Simulation summary

crystal, symmetry, system, experiment, theory, remark, result
NbP, I41md, "(110) surface, 5.9 Å film", -, WC, -, work function φ 3.65 eV
thallium gallium telluride, "I4/mcm, #140", -, band gap = 1.2 eV (indirect), hybrid DFT (HSE06), -, computed energy band gap 0.82 eV
ordered WGe₀.₅Si₁.₅(010) slab, "Amm2, #38", 4.6 Å thin film, -, DFT-PBEsol, -, surface energy per unit area 2.30 J/m2
rock-salt calcium selenide(110) slab, "Fm-3m, #225", 6.3 Å thin film, -, DFT-PBEsol, -, surface energy per unit area 0.94 J/m2
zirconium dioxide, -, "film with its surfaces parallel to the (100) planes, approximately 9 Å thick", -, DFT-PBE, -, ionization potential 5.08 eV
TiNbGe₄(010) slab, "Amm2, #38", 7.4 Å thin film, -, DFT-PBE, -, surface energy per unit area 1.28 J/m2
TeSe, "P4/mmm, #123", -, -, DFT-PBEsol, -, mean atomic volume 26.4 Å³ per atom
Ga₄N₃P, "P3m1, #156", "phosphorus-site silicon, 1 in every 4 substituted", -, DFT-PBE, -, substitution energy E_sub 1.14 eV
Co₂Ir₂C, "P4/mmm, #123", -, -, DFT (LDA), -, net magnetic moment μ 0.00 Bohr magnetons per atom
tetragonal gamma-lithium aluminum oxide, -, -, -, HSE06@PBE, -, computed Eg^dir 6.427 eV
IrCoGeSi, "P2₁, #4", -, -, DFT-PBE, doubtful, density of states N(E) averaged over approximately EF ± 0.2 eV 0.263 states/eV per atom
CrTiHfN3, I4mm, "(110) surface, 6.5 Å film", -, DFT-PBEsol, -, density of states N(E) averaged over approximately EF ± 0.2 eV 0.278 states/eV per atom; electron spin polarization in an energy window around EF 5.17 %; largest single-site spin moment (m_max) 2.363 μ_B
SnSi₅Ge₆, "Pm, #6", -, -, DFT (r2SCAN), -, E_f 0.05 eV atom⁻¹
ordered Ge₀.₅Si₀.₅O₂, "Cc, #9", "neutral silicon-on-germanium antisite defect (site 1 of 2), 24 atoms per supercell", -, DFT-PBE, -, average nearest-neighbor outward relaxation at the defect site -0.135 angstrom; maximum atomic displacement in the host lattice 0.222 angstrom
ordered Sc₀.₅In₀.₅N, "R-3m, #166", -, -, B3LYP, -, computed max. energy gap near EF 3.478 eV; computed electronic gap between occupied and empty levels 3.478 eV
Bi2O2Se, I4/mmm, "(101) surface, 3.7 Å film", -, DFT-PBE, doubtful: it includes the strain energy of another functional's geometry, surface energy per unit area 0.49 J/m2